First-principles data

Crystal	System	Functional	Remark	Arrhenius parameter E_a for the rate constant from the adsorbed state at 250 °C [eV]	log10 A (s⁻¹), reaction from the adsorbed state, 250 °C	log10 of the rate constant from the adsorbed state in s⁻¹ at 250 °C	log10(k_rev/s⁻¹) at 250 °C	log10(forward TOF / s⁻¹) at 250 °C, without the back reaction
amorphous SiO2 with 4.1 OH per nm², carrying the product of O-H* + RuCp2 → O-Ru(C5H5)* + CpH	reaction Ru(C5H5)* + H2 → RuH* + CpH, surface cell area 1.45 nm², p = 10 Pa	transition-state theory on r2SCAN+rVV10	not checked against measurements; a lower path may exist; a structure isn't fully relaxed; one patch of a glass that a learned potential made; the precursor's own reaction is doubtful; the slab has a lower form	1.37	12.4	-0.8	4.9	-8.0